Calculations on the (11-20) surface of Ga2NAs (R3m) (3.6 Å film) with PET-OMAD-S (machine-learned potential) yield a surface energy of 0.27 J/m². Calculations on Pb at the Ga position in SnGaCo<sub>3</sub>S<sub>2</sub> (#166) (site fraction 1/4) with PBEsol yield a net spin moment of the cell of 0.996 μB and a largest spin moment on one atom of 0.100 μB. With PBE, we obtain for a (001)-oriented surface of aluminum (Al) (#225) (16.1 Å thick layer) a mean distance to the nearest neighbour of 2.850 Å, a distance between the film's outermost nuclei of 14.13 Å and a shortest distance between two atoms of 2.845 Å. Calculations on Sn<sub>2</sub>LaNaO<sub>6</sub> (#121) with PBEsol (remark: doubtful) yield a hole mass (harmonic mean over directions) of 1.530 m_e. Calculations on Zr4MnAl7 (Amm2) with LDA (remark: doubtful: it includes the strain energy of another functional's geometry) yield an energy of mixing from ZrMn2 and ZrAl2 in the P63/mmc structure of 27.31 meV/atom. Calculations on Se at the I position in silver iodide (AgI) (#139) (-0.8% (001) epitaxial strain, dopant fraction 1/16) with PBE (remark: doubtful: it includes the strain energy of another functional's geometry) yield a substitution energy of 0.90 eV. With HSE06@PBE, we obtain for double perovskite BYNO(110) surface (9.0 Å thick layer) an ionization potential of 6.51 eV. With LDA, we obtain for Sn at the B position in a sheet of boron nitride (BN) (site fraction 1/16) (remark: doubtful) an electron affinity of 5.08 eV. Calculations on a neutral Se vacancy in MnCdSSe (#160) (32-site supercell) with PBEsol yield a mean outward shift of the defect site's first shell of neighbours of -0.206 Å and a largest shift of a host atom of 0.524 Å. Calculations on the (11-20) surface of wurtzite AlAs (P63mc) (12.0 Å film) with PBEsol yield an electron affinity of 3.93 eV. Experiment gives AlAs (zincblende, F-43m) an electron affinity of 3.5 eV (298 K). Calculations on a neutral Si-on-W antisite defect in NbWSi<sub>4</sub> (#12) (relative to the pure elements, supercell of 36 atoms) with r2SCAN (remark: doubtful: it includes the strain energy of another functional's geometry) yield a formation energy of 3.98 eV. With PBEsol, we obtain for TiGeSi(100) surface (#43) (4.9 Å thick layer) a surface energy of 1.42 J/m². With PBE+D3(BJ), we obtain for a two-dimensional crystal of MoPBr (#186) (N = 3 layers) a mean distance to the nearest neighbour of 2.492 Å, a height between the outermost atoms of 15.73 Å and a mean spacing of the layers of 6.157 Å. With r2SCAN+rVV10, we obtain for a (110)-oriented surface of diamond (carbon) (hydrogen-terminated film, 8.8 Å thick) an electron affinity of 0.71 eV. Calculations on Fe<sub>3</sub>Mn(11-20) surface (#166) (4.8 Å thick layer) with MEAM (force field) yield a surface energy of 2.10 J/m². With PBE+D3(BJ), we obtain for Si at the Ga position (next to 4 As) in ordered Ga<sub>0.6</sub>Al<sub>0.4</sub>P<sub>0.6</sub>As<sub>0.4</sub> (#8) (site fraction 1/9) (remark: doubtful: it includes the strain energy of another functional's geometry) a substitution energy of 1.41 eV.